DFT results

When Sc2ZnPb in No. 123 is calculated with PBEsol, the N(E) within ~0.2 eV of EF is 0.644 states/eV per atom and the ⟨vF⟩ is 3.151 10⁵ m/s.

When NbTa in No. 65 is calculated with RPBE, the N(E) within ~0.2 eV of EF is 1.363 states/eV per atom and the ⟨vF⟩ is 5.487 10⁵ m/s.

We ran LDA on tetragonal CrB in No. 141 and found that its N(E) within ~0.2 eV of EF is 0.540 states/eV per atom.

We ran r2SCAN on RuFe5Pt2 in No. 65 and found that its N(E) within ~0.2 eV of EF is 0.966 states/eV per atom, its spin polarization near the Fermi level is -47.72 % and its maximum local spin moment is 3.100 μB.

When Ba2Sb in I4/mmm (+1.8% shear strain between [110] and [001]) is calculated with WC, the N(E) within ~0.2 eV of EF is 0.613 states/eV per atom.

We ran PBEsol on PtCoPd6 in No. 166 (fixed PtCoNi6 cell) and found that its N(E) within ~0.2 eV of EF is 1.085 states/eV per atom, its spin polarization near the Fermi level is -30.77 % and its maximum local spin moment is 1.532 μB.

We ran PBEsol+D3(BJ) on a 2D sheet of In2Te3 (biaxially strained in plane by -1%) and found that its N(E) within ~0.2 eV of EF is 0.384 states/eV per atom.

When LuYOsMg in F-43m (+0.8% uniaxial strain along [110]) is calculated with revPBE, the N(E) within ~0.2 eV of EF is 0.600 states/eV per atom and the ⟨vF⟩ is 4.539 10⁵ m/s.

When PtPd2 in No. 139 (uniaxial strain ∥ [100]: +2%) is calculated with PBE, the N(E) within ~0.2 eV of EF is 2.064 states/eV per atom, the total energy per atom referenced to zero strain is 2.557 meV per atom and the σ_uniaxial (tensile > 0) is 2.450 GPa.

When Ge3C in No. 156 (+2.25% [11-20]/[1-100] shear strain) is calculated with PBE, the N(E) within ~0.2 eV of EF is 0.141 states/eV per atom, the total energy per atom referenced to zero strain is 1.236 meV per atom and the tangential stress is 1.036 GPa.

We ran PW91 on In in No. 221 and found that its N(E) within ~0.2 eV of EF is 0.578 states/eV per atom and its ⟨vF⟩ is 12.84 10⁵ m/s.

We ran WC on Ga2AsSb in P-4m2 and found that its N(E) within ~0.2 eV of EF is 0.402 states/eV per atom.

We ran PBE+D4 on In2Al2N3P in No. 25 (uniaxial strain ∥ [100]: -1.5%) and found that its N(E) within ~0.2 eV of EF is 0.089 states/eV per atom.

We ran PBE on Sr2TiRuO6 in No. 123 (uniaxial strain ∥ [100]: +1.5%) and found that its N(E) within ~0.2 eV of EF is 0.378 states/eV per atom, its total energy per atom referenced to zero strain is 1.778 meV per atom and its σ_uniaxial (tensile > 0) is 3.373 GPa.

We ran PBE on TiWRu3Ni3 in No. 25 (ε_biax = +4.5% in the (100) plane) and found that its N(E) within ~0.2 eV of EF is 1.022 states/eV per atom, its total energy per atom referenced to zero strain is 34.09 meV per atom and its average of the two in-plane principal stresses (tension taken as positive) is 8.190 GPa.

When a sheet of Sn2WCrS8 (+4.5% biaxial strain in its plane) is calculated with r2SCAN (remark: doubtful: the average over energy may be far from the value at the Fermi level itself, and can even change the other way), the N(E) within ~0.2 eV of EF is 0.324 states/eV per atom.